HSE predicts that cobalt incorporated on the silicon sublattice in 4H-SiC (space group P6_3mc) (4H polytype, charge 0, spin 1/2, on the hexagonal site of Si, about Cs symmetry, nucleus: C with 3 Si at 1.87 to 1.89 Å and 1 Co at 1.93 Å, 1.93 Å from the atom with the most spin, mean of 2 alike) (remark: may be spin-contaminated) has a smallest-magnitude principal value of the ¹³C hyperfine tensor of -20.8 MHz, an intermediate-magnitude principal value of the ¹³C hyperfine tensor of -28.9 MHz, a ¹³C hyperfine tensor eigenvalue with the largest absolute value of -67.5 MHz and a part of the ¹³C hyperfine constant a_iso due to core-electron spin polarization of 18.6 MHz.

HSE gives substitutional chlorine in diamond (C) (charge -2, spin 1/2, about Cs symmetry, nucleus: C with 4 C at 1.53 to 1.55 Å, 2.35 Å from the atom with the most spin) a smallest-magnitude principal value of the ¹³C hyperfine tensor of 14.8 MHz, an intermediate-magnitude principal value of the ¹³C hyperfine tensor of 15.5 MHz, a ¹³C hyperfine tensor eigenvalue with the largest absolute value of 18.8 MHz and a part of the ¹³C hyperfine constant a_iso due to core-electron spin polarization of -0.52 MHz.